Simulation summary

* NiTi2 (space group No. 225), neutral titanium monovacancy (VTi), 24-atom cell: DFT (PBEsol) density of states within about 0.4 eV of the Fermi level 1.525 states/eV per atom
* Zr2GeSiO8 (space group No. 82): DFT (PBE) electron effective mass 1.65 m_e
* zinc-blende BN, (110) facet, 6.4 Å film: PET-OMat-S (machine-learned potential) surface energy 2.84 J/m2
* HfVGe (space group No. 139), (001) facet, 7.2 Å film: DFT-LDA (remark: doubtful: it includes the strain energy of another functional's geometry) surface energy 1.94 J/m2
* NbSe2, neutral niobium monovacancy (VNb) in a sheet, under +2.4% of biaxial strain in its plane, 36-atom cell, Nb-rich: DFT (PBEsol) formation energy 5.16 eV
* calcite-type FeBO3 (space group No. 167), neutral boron antisite on the iron site (BFe), 40-atom cell: r2SCAN meta-GGA net spin moment of the cell 5 μB, largest spin moment on one atom 3.927 μB
* C54-TiSi2, (001) facet, 12.7 Å film: DFT (PBEsol) surface energy 2.14 J/m2
* ZnFe2HfO6 (space group No. 146): PBEsol+U largest spin moment on one atom 4.119 μB
* CaC2 (space group No. 139), neutral calcium monovacancy (VCa), 48-atom cell, Ca-rich: PBEsol+D3(BJ) (remark: doubtful: it includes the strain energy of another functional's geometry) formation energy 8.60 eV
* hexagonal GeO2, (0001) facet, 5.8 Å film: DFT (PBE) ionization potential 8.18 eV
* In2SeS (space group No. 187), zinc-for-indium substitution (ZnIn) (next to 1 In and 3 S), 6.25% Zn: RPBE+D3+U (remark: doubtful: the moment doesn't fit the electron count, so bands are partly filled on this k-mesh) computed widest gap near the Fermi level 0.518 eV, computed gap between filled and empty levels 0.000 eV
* VNbC2 (space group R-3m), (10-10) surface, 3.6 Å film: DFT (PBEsol) density of states within about 0.2 eV of the Fermi level 0.570 states/eV per atom